Simulation summary

[DFT (PBEsol)] migration of Cu atoms along the symmetric Σ7 [-111] tilt grain boundary on the (321) plane in fcc Rh (remark: the same calculation in r2SCAN missed its lab check): migration barrier of the pair of substitutional Cu and a vacancy on Rh sites (along [-111]) = 0.99 eV, migration barrier of the pair of substitutional Cu and a vacancy on Rh sites (along [1-45]) = 0.99 eV, migration barrier of the Cu interstitial or interstitialcy (along [-111]) = 1.80 eV
[r²SCAN+rVV10] HfO2 (polar orthorhombic, No. 29) doped with Sr and Mo on 6.25% and 6.25% of the cation sites respectively, zero stress, single Hf28Sr2Mo2O64 SQS, single domain, axis 1 ∥ long axis, axis 3 ∥ P (fluorite reference) (remark: not checked against measurements; uncertain, as one strain is very soft): piezoelectric constant d33 = -2.9 pm/V, piezoelectric constant d31 = -6.2 pm/V, piezoelectric constant d32 = -1.8 pm/V, piezoelectric constant d15 = -3.6 pm/V, piezoelectric constant d24 = 8.5 pm/V
[r²SCAN ΔSCF on HSE06 geometries] non-crystalline SiO2 layer over a non-crystalline InGaZnO4 underlayer, In atom (bonded to 5 O at 2.00 to 2.47 Å and 1 S at 2.60 Å; bonded to the added S; 0.3 Å into the amorphous SiO2 from the interface) at an O vacancy with added S (charge 0; 0.7 Å into the amorphous InGaZnO4 from the interface) in a stack (remark: atoms' shifts narrowly missed their lab check; one small model of the interface; includes this model's interface dipole): core-level In 3d binding-energy shift (relative to the mean line inside the amorphous InGaZnO4 without the defect) = 0.02 eV
[optB88-vdW] tungsten disulfide (space group P63/mmc, hexagonal), 2H structure, tensile strain applied along [2-1-10], other strain components free to relax (remark: the same calculation in r2SCAN+rVV10 missed its lab check; the structure may change to another form before the highest stress): ideal tensile strength (first peak of the true stress) = 19.4 GPa
[PBEsol on HSE06 geometries] HfSiO4 (space group I41/amd), P on Si's site next to P on Si's site, charge -1, spin 1/2, about C1 symmetry, nucleus: O with 1 P at 1.74 Å and 2 Hf at 2.15 to 2.24 Å, 1.74 Å from the atom with the most spin (remark: this charge is never the stable one): isotropic ¹⁷O hyperfine coupling a = -71.9 MHz, axial ¹⁷O hyperfine coupling b (A∥ = a + 2b) = -9.01 MHz, quadrupole coupling eQVzz/h of ¹⁷O = -5.38 MHz, net spin on the atom (in its Voronoi cell) = 0.071 electrons
[PBEsol on r²SCAN geometries] substitutional Y on the Ta site in amorphous Ta39Al14N47, averaged over the different sites (remark: not checked against measurements; a learned potential made the glass): substitution energy (against bulk Y and bulk Ta) = -0.41 eV
[rev-vdW-DF2] one manganese atom adsorbed on a 1T-phase SnS2 monolayer, including reactions with the surface (remark: the same calculation in r2SCAN+rVV10 missed its lab check; it reacts with the surface, and a lower structure may well be missing): binding energy against the free atom (positive if bound) = 3.54 eV
[hybrid DFT (HSE06)] 3C-SiC (space group F-43m), Al on Si's site next to a vacancy of C, 3C polytype, charge 0, spin 1/2, about Cs symmetry, nucleus: Al with 3 C at 1.96 to 1.97 Å, part of the defect, 3.1 Å from the atom with the most spin: quadrupole coupling eQVzz/h of ²⁷Al = 22.7 MHz, field-gradient asymmetry η = 0.06, net spin on the atom (in its Voronoi cell) = 0.028 electrons, net s spin on the atom (in its PAW sphere) = -0.002 electrons, net p spin on the atom (in its PAW sphere) = -0.003 electrons, net d spin on the atom (in its PAW sphere) = 0.006 electrons
[DFT (r2SCAN)] non-crystalline In–Ga–Zn oxide with [In]:[Ga]:[Zn] = 1:4:1, O atom (bonded to 1 In, 2 Ga and 1 Zn; to 1 In and 2 Ga without the defect; 2.65 Å from the defect) at an O vacancy with one H 2.6 Å away (charge -1; as H on metal; the missing O was bonded to 1 In and 2 Ga; the metals nearest to the vacant site are Ga at 1.4 Å, In at 1.9 Å, Ga at 2.1 Å, Zn at 3.1 Å and Ga at 3.4 Å) (remark: such values missed their lab check; a learned potential made the glass; metals trap two of the electrons, and in HSE06 such forms are almost never as stable as charge +1): quadrupole coupling C_Q of ¹⁷O = -1.69 MHz, field-gradient asymmetry η = 0.41
[DFT (r2SCAN)] Pt-doped Σ7 (21-30)[0001] symmetric tilt grain boundary of hcp Ru, solute swapped for a Ru atom 1.1 Å from the plane of the boundary, one per 0.61 nm² of boundary area (remark: this method missed its lab check): segregation energy from a substitutional site in bulk Ru (negative if bound) = -0.18 eV
[DFT (r2SCAN)] copper (space group Fm-3m, cubic), pair of substitutional Mn and S atoms on the Cu sublattice, supercell of 108 sites, pair distance 4.43 Å, ideal sites 4.37 Å apart, 2 shared host neighbours: shortest S-Cu distance = 2.53 Å, displacement of S off the lattice site = 0.04 Å
[harmonic transition-state theory on optB88-vdW//rev-vdW-DF2] reaction Ir(MeCp)(chd)* → Ir(cyclo[CH2CHCHCHCHCH])(MeCp)* + H* on Ir(211) precovered with 1.6 (MeCp) per nm², 1.82 nm² cell, chd: 1,3-cyclohexadiene (remark: the same calculation in rev-vdW-DF2 missed its lab check on clean surfaces' barriers; an adsorbate's ring lies on the surface, and has nearly left its metal; may be too fast, as any rise to the separated fragments isn't counted): log10 of the forward rate constant in s⁻¹ (200 °C) = 2.7, log10 of the forward rate constant in s⁻¹ (300 °C) = 4.4, log10 of the forward rate constant in s⁻¹ (400 °C) = 5.7